Computed values

monoclinic ZrO2 (space group P21/c), Ge on Zr's site next to N on O's site, charge +3, on the O site with 3 Zr at 2.05 to 2.16 Å | r2SCAN meta-GGA (remark: such values missed their lab check) | O 1s BE shift vs. defect-free bulk in the initial-state approximation (single atom 3.1 Å from the defect centre, higher-valued of 2 environments at this distance): 0.65 eV | initial-state O 1s ΔBE referenced to the defect-free host (1 atom, distance to defect center 3.4 Å, algebraic minimum over 2 nonequivalent sites at that distance): 0.47 eV | O 1s BE shift vs. defect-free bulk in the initial-state approximation (single atom 3.4 Å from the defect centre, higher-valued of 2 environments at this distance): 0.58 eV | initial-state O 1s core-level binding energy shift relative to the pristine crystal for an atom 3.5 Å from the defect center: 0.91 eV | initial-state O 1s core-level binding energy shift relative to the pristine crystal for an atom 4.2 Å from the defect center: 0.50 eV | initial-state O 1s core-level binding energy shift relative to the pristine crystal for an atom 5.4 Å from the defect center: 0.76 eV
amorphous InGaZnO4 of low density (5.24 g/cm³), O atom (bonded to 1 In, 1 Ga and 2 Zn; 2.69 Å from the defect) at an O vacancy with one H 3.9 Å away (charge -1; as H on metal; the missing O was bonded to 2 In and 1 Ga; the metals nearest to the vacant site are In at 1.6 Å, In at 2.0 Å, In at 2.9 Å, In at 3.5 Å and Ga at 3.5 Å) | r2SCAN meta-GGA (remark: such values missed their lab check; a learned potential made the glass; metals trap two of the electrons, and in HSE06 such forms are almost never as stable as charge +1) | oxygen-17 quadrupolar coupling C_Q: -1.49 MHz | EFG asymmetry parameter η: 0.28
reaction Hf(Cp)* → Hf(cyclo[CCHCHCHCH])* + H* on Hf/N-terminated HfN(100) | r2SCAN+rVV10//rev-vdW-DF2 (remark: the same calculation in rev-vdW-DF2 missed its lab check) | activation energy (Ea) relative to the adsorbed reactant state: 1.16 eV
RhSi (space group Pnma), Cl trapped at a vacancy of Rh, Cl next to 4 Si and 1 Rh | r2SCAN+rVV10 on rescaled r2SCAN geometries (remark: not checked against measurements) | ZPE-uncorrected E_bind(Cl_i–vacancy) with attraction taken as positive: 3.84 eV | zero-point-corrected vacancy binding energy E_bind of interstitial Cl (ZPE from r2SCAN, positive when binding is favorable): 3.84 eV